compound & symmetry & case & method & formation energy [eV per atom] & observed \\
\hline
AsHf$_{15}$O$_{56}$Y$_{16}$ & R$\bar{3}$m, #166 & - & PBEsol & -3.5 & - \\
Bi$_{3}$In$_{3}$La$_{2}$ & Pmmm, #47 & - & r2SCAN+rVV10 & -0.6 & - \\
SSe$_{4}$Zn$_{5}$ & I$\bar{4}$m2, #119 & - & r²SCAN & -0.9 & - \\
Hf$_{2}$OZr$_{2}$ & P$\bar{3}$m1, #164 & - & r2SCAN+rVV10 & -1.1 & - \\
CdO$_{5}$Sr$_{4}$ & R$\bar{3}$m, #166 & - & r²SCAN & -2.6 & - \\
CCa$_{4}$N$_{4}$ & Pnma, #62 & - & r2SCAN+rVV10 & -1.1 & - \\
GaInO$_{2}$ & R32, #155 & - & r2SCAN+rVV10 & -1.6 & - \\
CLa$_{2}$ & R$\bar{3}$m, #166 & - & PBEsol & -0.1 & - \\
Al$_{4}$Np & Imma, #74 & - & r²SCAN & -0.3 & - \\
F$_{48}$GaIr$_{7}$Mg$_{8}$ & R$\bar{3}$, #148 & - & r²SCAN & -2.6 & - \\
BLiMgN$_{2}$ & I$\bar{4}$m2, #119 & - & r²SCAN & -1.1 & - \\
BCl$_{15}$Li$_{2}$Zr$_{6}$ & I4/mmm, #139 & - & r2SCAN+rVV10 & -2.1 & - \\
Li2FeI4 & Pnma & - & r²SCAN & -0.9 & - \\
Mg$_{4}$SeTe$_{3}$ & Pmm2, #25 & - & r2SCAN+rVV10 & -1.1 & - \\
CO$_{32}$Sn$_{3}$Ti$_{12}$ & C2, #5 & - & r2SCANh & -2.8 & - \\
Ag$_{3}$Ti & P4/nmm, #129 & - & r²SCAN & 0.0 & - \\
BaN$_{2}$Zr & P4/nmm, #129 & - & LDA & -1.6 & - \\
Hf$_{16}$NiZr$_{16}$ & P4/mmm, #123 & no spin & r²SCAN & 0.1 & - \\
AcMg4Pd2 & P42/mnm & - & r²SCAN & -0.5 & - \\
BaGa2I6 & R3 & - & r2SCAN+rVV10 & -1.0 & - \\
Li$_{5}$Mn$_{2}$Ni$_{3}$O$_{10}$ & P$\bar{1}$, #2 & - & r2SCAN+U & -1.8 & - \\
BiIn3Te2 & I4/mmm & - & r2SCAN+rVV10 & -0.3 & - \\
FeGe$_{2}$Zr$_{2}$ & C2/m, #12 & - & r²SCAN & -0.7 & - \\
AuMgZn$_{2}$ & I4/mmm, #139 & - & r²SCAN & -0.3 & - \\
AsK & P2$_{1}$2$_{1}$2$_{1}$, #19 & - & r2SCAN+rVV10 & -0.6 & formation enthalpy -102.9 kJ/mol (298 K) \\
CdHg$_{5}$Sm$_{3}$ & P6$_{3}$/mcm, #193 & - & r²SCAN & -0.5 & - \\
Zr2As3Se & P4mm & - & PBEsol & -1.0 & - \\
Cu$_{2}$HgTm$_{2}$ & P4/mbm, #127 & - & r²SCAN & -0.4 & - \\
LaNiAs & P63/mmc & - & r²SCAN & -1.2 & - \\
PbCu16B15Se32 & I-4 & - & r²SCAN & -0.2 & - \\
Ga$_{2}$Se$_{5}$ & C2/m, #12 & - & HSE06+D3 & -0.5 & - \\
Cu$_{2}$SSiTe$_{2}$ & Imm2, #44 & - & r2SCAN+rVV10 & -0.2 & - \\